Na2ZnSn4Ge in Cc, temperature: 300; GGA-PBEsol; lattice thermal conductivity in its best direction at 300 K by the Boltzmann equation in PBEsol 0.82 W/(m K); mean lattice thermal conductivity with one isotope of each element at 300 K by the Boltzmann equation in PBEsol 0.78 W/(m K); share of the heat-carrying phonons' scattering that is by four-phonon collisions at 300 K by the Boltzmann equation in PBEsol 18.0 %; free path beyond which half of the heat is carried at 300 K by the Boltzmann equation in PBEsol 29.7 nm; lattice thermal conductivity along a at 300 K by the Boltzmann equation in PBEsol 0.82 W/(m K); lattice thermal conductivity along b at 300 K by the Boltzmann equation in PBEsol 0.80 W/(m K)
MgSnN2 in #115, temperature: 300; GGA-PBEsol; lattice thermal conductivity in its best direction at 300 K by the Boltzmann equation in PBEsol 86.07 W/(m K); mean lattice thermal conductivity with one isotope of each element at 300 K by the Boltzmann equation in PBEsol 91.03 W/(m K); share of the heat-carrying phonons' scattering that is by four-phonon collisions at 300 K by the Boltzmann equation in PBEsol 3.4 %; free path beyond which half of the heat is carried at 300 K by the Boltzmann equation in PBEsol 173.1 nm; lattice thermal conductivity along a at 300 K by the Boltzmann equation in PBEsol 86.07 W/(m K); lattice thermal conductivity along b at 300 K by the Boltzmann equation in PBEsol 86.07 W/(m K)